DFT results

ZrF$_4$ (bulk) in C2/c, etch reaction ZrF4(s) + 4 HCl(g) → ZrCl4(g) + 4 HF(g) | ωB97M-V//r2SCAN+rVV10 (remark: only r2SCAN+rVV10 has a lab check's verdict) | overall reaction energy per atom removed: 3.50 eV
ZrF$_4$ (β polymorph), (100) surface, reaction Zr* + 4 F* + HNMe2(g) → Zr vacancy + ZrF3(NMe2)(g) + HF(g) at a top Zr atom (originally bonded to 6 F), simulation cell with a 1.54 nm² cross-section parallel to the surface | ωB97M-V//r2SCAN+rVV10 (remark: r2SCAN+rVV10 missed its lab check on which materials etch) | overall reaction energy per atom removed: 4.64 eV